Computed values

Crystal	Symmetry	System	Method	Remark	Result
NbC	#225	added Ag atom, C-site kick-out, with the displaced C kept in the cell	r2SCAN	-	Bader charge on Ag -0.58 e; local magnetic moment on Ag 0 μB; defect relaxation volume 21.4 Å^3; d_min(Ag-C) 2.19 Å; d_min(Ag-Nb) 2.49 Å
layered hexagonal AlN co-doped with 16.7 cat% Zn and 16.7 cat% Ti, held flat	-	film constrained in plane to the (0001) net of the wurtzite phase, equibiaxial strain 0%, alloy modeled by one Al32Zn8Ti8N48 SQS	r2SCAN	not checked against measurements	unit-cell dimension a 3.168 Å; c 4.530 Å
hydroxylated bixbyite In2O3(111), with 3.4 bridging OH per nm²	-	reaction O-H* + O-InMe(dmp)* → (O)2In(dmp)* + CH4 (later ligand exchange; following O-H* + InMe2(dmp) → O-InMe(dmp)* + CH4; the grafted In is bonded to one O and one OH of the surface; dmp = 3-dimethylaminopropyl), 1.78 nm² cell	rev-vdW-DF2//r²SCAN+rVV10	not checked against measurements; may be largely strain	ΔE_rxn (separated products) 1.39 eV; pre-desorption reaction energy (to adsorbed products) 1.19 eV; desorption energy of the gaseous product 0.19 eV
wurtzite AlN	P63mc	Ca on Al's site next to a vacancy of Al, net spin 1 μB at charge -1 and 2 μB at charge -2, in a metastable form at charge -2	DD-r²SCAN	the pair isn't bound at some charges	ε(-1/-2) − Ev 4.65 eV; Ec − ε(-1/-2) 2.00 eV
dehydrated amorphous SiO2 surface exposing strained silicon atoms and bearing 1.4 free OH groups per square nanometer	-	Cl atom (bonded to Hf, and to Si of the surface; Cl-Hf 2.65 Å, Cl-surface Si 2.21 Å) of intact adsorbed HfCp2Cl2, adsorbate coverage of 0.69 per nm²	r²SCAN ΔSCF on r²SCAN+rVV10 geometries	not checked against measurements; one small patch, and a learned potential made the glass; the surface is metastable, as it has a lower form	core-level Cl 2p3/2 binding-energy shift (relative to Cl bonded to Hf in gaseous HfCp2Cl2) 1.80 eV; initial-state part of the Cl 2p3/2 shift (relative to Cl bonded to Hf in gaseous HfCp2Cl2) 2.48 eV; final-state (screening) part of the Cl 2p3/2 shift (relative to Cl bonded to Hf in gaseous HfCp2Cl2) -0.68 eV
amorphous indium-zinc oxide (2:1 In:Zn)	-	O atom (bonded to 2 In and 1 Zn; to 2 In and 2 Zn without the defect; 3.06 Å from the defect) at an O vacancy holding one H (charge +1; as H on metal; the missing O was bonded to 3 In and 1 Zn; nearest metals In at 1.9 Å, In at 2.3 Å, In at 2.3 Å, Zn at 2.7 Å and In at 3.3 Å)	HSE06 on r²SCAN geometries	such values missed their lab check; a learned potential made the glass	¹⁷O C_Q 5.61 MHz
BN	F-43m	Fe on B's site, charge -1, spin 2, about D2d symmetry, nucleus: N with 4 B at 1.54 to 1.57 Å, 3.98 Å from the atom with the most spin, mean of 4 alike	HSE06	-	principal component of A(¹⁴N) with the smallest absolute value 0.82 MHz; intermediate-magnitude principal value of the ¹⁴N hyperfine tensor 0.84 MHz; ¹⁴N hyperfine A-tensor eigenvalue with the largest absolute value 1.37 MHz; core contribution to A_iso(¹⁴N) -0.08 MHz
the reaction SiH3Cl* → SiH3* + Cl* on Si-terminated C54-TiSi2(111) precovered with 5.9 I per nm²	-	1.36 nm² cell	harmonic transition-state theory on r²SCAN+rVV10//rev-vdW-DF2	the same calculation in rev-vdW-DF2 missed its lab check on clean surfaces' barriers; the layer has a lower arrangement that the search missed; the surface itself rearranges; the path may rise further; only an estimate, as no saddle converged	log₁₀ of the forward rate constant kf (s⁻¹) at 200 °C 5.1; log₁₀ of the forward rate constant kf (s⁻¹) at 300 °C 6.1; log₁₀ of the forward rate constant kf (s⁻¹) at 400 °C 6.8; log10 γ (reaction probability per gas-phase collision with the surface, no blocking by the layer, 300 °C) -6.8
ZrSi2	Cmcm	Ga on Si's site, the lowest of the inequivalent sites, rich limits set by the pure elements or spontaneous vacancies, ignoring other compounds	RPBE on r²SCAN geometries	not checked against measurements	defect formation energy of dissolved Ga, Zr-rich chemical potentials, bulk Ga reference -0.89 eV; defect formation energy of dissolved Ga, Si-rich chemical potentials, bulk Ga reference -0.06 eV
rutile SnO2	P42/mnm	N on O's site next to Nb on Sn's site, in its lowest form at each charge	HSE06	not checked against measurements	formation energy change ΔE_form of the defect in charge state 0 for a -1.5% hydrostatic change in cell volume 1 meV; formation energy change ΔE_form of the defect in charge state 0 for a +1.5% hydrostatic change in cell volume 0 meV; formation enthalpy change of the defect in charge state 0 with -2% equibiaxial strain in the (001) plane 30 meV; formation enthalpy change of the defect in charge state 0 with +2% equibiaxial strain in the (001) plane -26 meV; formation energy relative to the unstrained crystal at -1% strain under [100] uniaxial stress, defect charge 0 3 meV; formation energy relative to the unstrained crystal at +1% strain under [100] uniaxial stress, defect charge 0 -3 meV
Ru	#194	defect pair of titanium and off-center chlorine, each replacing one ruthenium atom,, 96-site cell, d_pair = 2.30 Å, site-to-site distance 2.65 Å, 2 host neighbors in common, CN(Cl–Ru) = 2	r2SCAN	this method missed its lab check on indium's pairs in Cu and Ag; may include binding to the vacancy beside Cl	E_bind (> 0 attractive, < 0 repulsive) 0.383 eV
reaction OH* → H* + O* on Al/Rh-terminated RhAl(110) precovered with 5.9 Al(CH3) per nm²	-	surface cell area 1.01 nm²	harmonic transition-state theory on RPBE//rev-vdW-DF2	an adsorbed state may be short-lived; the layer rearranges into a higher form than its reference, and a lower one may exist; only an estimate, as no saddle converged	log10 of the reverse rate constant in s⁻¹ at 300 °C, per site at unit coverages 8.7
wet-etch step in which aqueous OH⁻ breaks the Hf-O bond of the HfO2 cluster model HfF3-OHf(OH)3	-	hydrolysis in 1 M etchant with 3 extra explicit solvent waters	r²SCAN-D4/SMD//B3LYP-D4	this method missed its lab check; the change with temperature is unreliable; the metal has fewer neighbors than in many solids, so may react far more easily than its film; the metal may hold too few waters; ωB97M-V's barriers on metals are below measured ones; forms with a further bridge, which can be much lower, were left out	log10 of the Eyring rate constant per bond (s⁻¹) at 80 °C and 1 M etchant 3.6
the reaction SiHCl3* → SiCl3* + H* on Si-terminated IrSi(011) (axes b < a < c) precovered with 7.6 Cl per nm²	-	1.57 nm² cell	r²SCAN+rVV10//rev-vdW-DF2	the same calculation in rev-vdW-DF2 missed its lab check on clean surfaces' barriers; the layer rearranges into a higher form than its reference, and a lower one may exist	ETS − EIS, with the adsorbed reactant as initial state 1.08 eV; transition-state energy relative to the gas-phase reactant 0.76 eV; transition-state energy relative to that on the clean surface, both referenced to the gas phase 1.29 eV
amorphous InGaZnO_x (In/Ga/Zn molar ratio 1/2/1)	-	O atom (bonded to 1 In, 1 Ga and 1 Zn; 3.30 Å from the defect) at interstitial H (charge -1; as a hydroxyl; nearest metals Ga at 2.3 Å, Ga at 2.4 Å, In at 2.5 Å, Ga at 2.6 Å and In at 2.9 Å)	r2SCAN	such values missed their lab check; a learned potential made the glass; metals trap two of the electrons, and in HSE06 such forms are almost never as stable as charge +1; includes a lasting rearrangement of the glass	¹⁷O C_Q 5.72 MHz; EFG asymmetry parameter η 0.43
thermal ALD, film: CoSi, starting surface: CoSi(100), mixed Co/Si termination, pulse sequence: Co(CO)3(NO), Si2H6	-	doses: 10 Pa for 2 s then 100 Pa for 10 s, with 5 s purges	a mean-field microkinetic model on optB88-vdW//rev-vdW-DF2 (worse than guessing on published processes)	this model missed its lab check; growth from the precursor alone may be false; the model has no sink for the precursor's carbon, so any that stays limits growth; saturation is unsure, as dense layers rebuild the surface; self-limited growth, off the film's composition, with solid SiO2 favoured; the precursor alone deposits more if its residues can form a compound	net Co growth per cycle at 300 °C 1.3 atoms/nm²; net Si growth per cycle at 300 °C 2.6 atoms/nm²